DFT results

The Ge_Si–S_Si pair in Si (charge +1, spin 1/2, about C3v symmetry, nucleus: Si with 1 S at 2.34 Å and 3 Si at 2.34 to 2.37 Å, 4.19 Å from the atom with the most spin, mean of 3 alike) was studied in HSE (remark: the isotropic part lacks core polarization), where its Si-29 contact hyperfine constant equals -2.09 MHz and its silicon-29 dipolar hyperfine coupling constant (A∥ − A_iso)/2 equals -3.78 MHz. Bi_Si in beta-Si3N4 (charge 0, spin 1/2, about Cs symmetry, nucleus: Si with 4 N at 1.69 to 1.76 Å, 3.97 Å from the atom with the most spin) was studied in PBEsol on HSE06 geometries (remark: this charge is never the stable one; the isotropic part lacks core polarization), where its Si-29 contact hyperfine constant equals 2.73 MHz and its silicon-29 dipolar hyperfine coupling constant (A∥ − A_iso)/2 equals -0.90 MHz. Within r²SCAN on HSE06 geometries, C on Si's site next to Si on C's site in 4H-SiC in P63mc (4H polytype, charge +1, spin 1/2, on the hexagonal site of C and the quasi-cubic site of Si, about Cs symmetry, nucleus: Si with 1 C at 1.84 Å and 3 Si at 2.21 to 2.27 Å, part of the defect and with the most spin) (remark: the isotropic part lacks core polarization) is found to have a Si-29 contact hyperfine constant of -43.9 MHz and a silicon-29 dipolar hyperfine coupling constant (A∥ − A_iso)/2 of -41.3 MHz.